| compound | symmetry | theory | result |
|---|---|---|---|
| NiCu₄Zn₃ | C2/m | r²SCAN | nearest-neighbour Ni–Cu distance 2.52 Å; d_NN(Cu–Cu) 2.53 Å; nearest-neighbour Cu–Zn distance 2.54 Å; d_NN(Zn–Zn) 2.56 Å |
| Ba₃Pt₂Zn₄ | C2/m | r²SCAN | C_abs/V of a small sphere in water (400–700 nm) 27 μm²/μm³; C_abs/V of a small sphere in water (700–1350 nm) 8.3 μm²/μm³ |
| HfNb₃O₆ | R3̄ | r²SCAN | average Bader charge of Hf 2.69 e; average Bader charge of Nb 1.72 e; average Bader charge of O -1.31 e |
| CaLa₂YCo | P4/mmm | r²SCAN | La NQCC (absolute value) 33.3 MHz; position of the highest-frequency peak in the lanthanum NQR spectrum 6.90 MHz; principal EFG component V_zz at the Y site -14.8 ×10²¹ V/m²; Y quadrupolar asymmetry parameter η_Q 0.00; principal EFG component V_zz at the Co site -7.81 ×10²¹ V/m²; Co quadrupolar asymmetry parameter η_Q 0.00 |
| Fe3Co3Si2 | R3m | r²SCAN | shear modulus 126 GPa; E-modulus 322 GPa; Poisson's ratio (μ) 0.28; D_calc 7.66 g/cm^3; modulus of hydrostatic compression 241 GPa; universal anisotropy index A^U 0.47 |
| HgInUCl₆ | P3̄1c | r²SCAN+rVV10 | principal EFG component V_zz at the In site 1.77 ×10²¹ V/m²; In quadrupolar asymmetry parameter η_Q 0.00; In NQCC (absolute value) 33.0 MHz; position of the highest-frequency peak in the indium NQR spectrum 5.51 MHz; principal EFG component V_zz at the Cl site 4.04 ×10²¹ V/m²; Cl quadrupolar asymmetry parameter η_Q 0.79 |
| AuPS₄ | P1̄ | r²SCAN+rVV10 | bulk modulus K 15 GPa |
| Hg₂ReO₅(OH) | Cm | r²SCAN+rVV10 | average QTAIM atomic volume of Hg 21.7 Å³; average QTAIM atomic volume of Re 10.8 Å³; average QTAIM atomic volume of O 15.5 Å³; average QTAIM atomic volume of H 1.4 Å³ |